Computed values

Crystal & Symmetry & Case & Method & Remark & Result & expt. \\
\hline
CsMgBiBr6 & P312 & - & r²SCAN & - & lowest optical phonon at the zone centre (negative if imaginary) 27.55 cm⁻¹; mean electronic relative permittivity 3.087; long-wavelength refractive index (mean over directions) 1.757; birefringence (extraordinary less ordinary index) -0.176 & - \\
Zn2Au2La & I4/mmm & - & MACE-MPA-0 (machine-learned potential) & - & lowest optical phonon at the zone centre (negative if imaginary) 49.89 cm⁻¹ & - \\
HfZrS3Se & Pm & -1% uniaxial strain along [001] & PET-OMat-S+D3(BJ) (machine-learned potential) & - & lowest optical phonon at the zone centre (negative if imaginary) 66.81 cm⁻¹ & - \\
Co2FeAl & Fm-3m & -3% biaxial strain in the (001) plane, other dimensions held & HSE & - & lowest optical phonon at the zone centre (negative if imaginary) 263.0 cm⁻¹ & - \\
AlAsO4 & I4_1/amd & - & SevenNet-0 (machine-learned potential) & - & lowest optical phonon at the zone centre (negative if imaginary) -133.4 cm⁻¹ & - \\
MoW2SiC4 & P3m1 & - & GGA-PBEsol & - & lowest optical phonon at the zone centre (negative if imaginary) 35.21 cm⁻¹ & - \\
GaN & R3m & - & r²SCAN & - & lowest optical phonon at the zone centre (negative if imaginary) 90.29 cm⁻¹; mean lattice thermal conductivity at 300 K 163.9 W/(m K); lattice thermal conductivity across the c axis at 300 K 176.9 W/(m K); mean lattice thermal conductivity at 300 K with a single isotope of each element 221.7 W/(m K) & GaN (P63mc): thermal conductivity 2 W/(cm K) (300 K), thermal conductivity 2 W/(cm K), or 200 W/(m K) (single crystal, 1e+18 carriers per cm³, in the basal plane, 298 K, n-type, laser flash) \\
NaCrTiS4 & Cm & - & HSE & - & lowest optical phonon at the zone centre (negative if imaginary) 51.19 cm⁻¹ & - \\
TaTiMo10 & P-1 & - & EAM (force field) & - & lowest optical phonon at the zone centre (negative if imaginary) 121.0 cm⁻¹ & - \\
GeSi3 & P-3m1 & - & GGA-PBEsol & - & lowest optical phonon at the zone centre (negative if imaginary) 63.15 cm⁻¹ & - \\
Zr2N & P-3m1 & - & MACE-MPA-0 (machine-learned potential) & - & lowest optical phonon at the zone centre (negative if imaginary) 129.2 cm⁻¹ & - \\
Cs2CaCd2S4 & C2/m & - & PET-MAD-S 1.6 (machine-learned potential) & - & lowest optical phonon at the zone centre (negative if imaginary) 40.03 cm⁻¹ & - \\
Hg7S2Se2Te3 & R3m & - & GGA-PBEsol & metallic, and in good metals electrons carry most of the heat; the lattice part leaves out scattering by electrons, so may be too high & lowest optical phonon at the zone centre (negative if imaginary) 12.03 cm⁻¹; mean lattice thermal conductivity at 300 K 0.561 W/(m K); lattice thermal conductivity across the c axis at 300 K 0.541 W/(m K); lattice thermal conductivity along the c axis at 300 K 0.601 W/(m K); mean lattice thermal conductivity at 300 K with a single isotope of each element 0.561 W/(m K) & - \\
NbTaIn2O8 & P2 & ε_biax = -0.75% in the (010) plane & GGA-PBEsol & - & lowest optical phonon at the zone centre (negative if imaginary) 111.8 cm⁻¹; mean electronic relative permittivity 5.131; long-wavelength refractive index (mean over directions) 2.265 & - \\
wurtzite CdSe & P63mc & - & PBEsol+D3 & - & lowest optical phonon at the zone centre (negative if imaginary) 29.91 cm⁻¹ & - \\
MgNb2O6 & C2/m & - & GGA-PBEsol & - & lowest optical phonon at the zone centre (negative if imaginary) -75.36 cm⁻¹; mean electronic relative permittivity 4.468; long-wavelength refractive index (mean over directions) 2.114 & - \\
CuCd2GaSe4 & I-4 & - & HSE & - & lowest optical phonon at the zone centre (negative if imaginary) 51.75 cm⁻¹ & - \\
kesterite ZnCu2GeS4 & - & biaxially strained by +3% in the (110) plane, cell otherwise fixed & GGA-PBEsol & - & lowest optical phonon at the zone centre (negative if imaginary) 80.04 cm⁻¹ & - \\
In2Li2Se3Te & C2 & lattice fixed to that of Li2Ga2Se3Te & GGA-PBEsol & - & lowest optical phonon at the zone centre (negative if imaginary) 38.91 cm⁻¹; mean electronic relative permittivity 6.767; long-wavelength refractive index (mean over directions) 2.601 & - \\
AlKC2O6 & R-3 & - & GGA-PBEsol & - & lowest optical phonon at the zone centre (negative if imaginary) 123.0 cm⁻¹; mean electronic relative permittivity 2.603; long-wavelength refractive index (mean over directions) 1.613; birefringence (extraordinary less ordinary index) -0.192 & - \\
ZnS & R3m & +4.5% biaxial strain in the (0001) plane & r²SCAN & - & lowest optical phonon at the zone centre (negative if imaginary) 58.70 cm⁻¹ & - \\
Al4In2P3As3 & P3m1 & - & r²SCAN & - & lowest optical phonon at the zone centre (negative if imaginary) 40.12 cm⁻¹; mean electronic relative permittivity 8.427; long-wavelength refractive index (mean over directions) 2.903 & - \\
VP & Cmcm & - & HSE & - & lowest optical phonon at the zone centre (negative if imaginary) 159.4 cm⁻¹ & - \\
ilmenite-type TiNiO3 & - & -1.5% strain applied along the [0001] axis & rigid-ion Morse (force field) & not the ground state & lowest optical phonon at the zone centre (negative if imaginary) 169.0 cm⁻¹ & - \\
SrCs2F4 & I4/mmm & 2 GPa & r²SCAN & - & lowest optical phonon at the zone centre (negative if imaginary) 41.40 cm⁻¹ & - \\
HgSe & R3m & - & r²SCAN & - & lowest optical phonon at the zone centre (negative if imaginary) 15.09 cm⁻¹ & - \\
Pb3Co2Mn & Cmmm & lattice fixed to that of MnCo2Sn3 & GGA-PBEsol & - & lowest optical phonon at the zone centre (negative if imaginary) 62.44 cm⁻¹ & - \\
La2Ca3 & R-3m & 8 GPa & PET-OMat-S (machine-learned potential) & - & lowest optical phonon at the zone centre (negative if imaginary) 32.71 cm⁻¹ & - \\
Mg5Y & Cmmm & +1.2% shear strain between [001] and [100] & MEAM (force field) & - & lowest optical phonon at the zone centre (negative if imaginary) 111.0 cm⁻¹ & - \\
MnTaBa2O6 & Fm-3m & - & GGA-PBEsol & not the ground state & lowest optical phonon at the zone centre (negative if imaginary) 123.1 cm⁻¹ & - \\
1T-NbSe2 & P-3m1 & +0.75% uniaxial strain along [1-100] & r²SCAN+D3(BJ) & - & lowest optical phonon at the zone centre (negative if imaginary) 153.1 cm⁻¹ & - \\
Hg2SrGe2 & I4/mmm & lattice fixed to that of SrHg2In2 & GGA-PBEsol & - & lowest optical phonon at the zone centre (negative if imaginary) -46.75 cm⁻¹ & - \\